cubic W₃Mo (No. 225); r²SCAN; N(E) within ~0.2 eV of EF 0.470 states/eV per atom
trigonal Zr₂HfCN₂ (No. 164); MACE-MPA-0 (machine-learned potential); C44 175.5 GPa
rhombohedral Ru₂BiTiO₆ (No. 146), (112̄0)-plane biaxial strain: +3%, cell clamped out of plane; MACE-MPA-0 (machine-learned potential); strain energy Es 23.36 meV/atom; direction-averaged in-plane stress σip (positive for tension) 9.809 GPa
monoclinic FeLi₂O₃ (No. 12); vdW-DF; N(E) within ~0.4 eV of EF 0.420 states/eV per atom; maximum atom-resolved spin moment 1.697 Bohr magnetons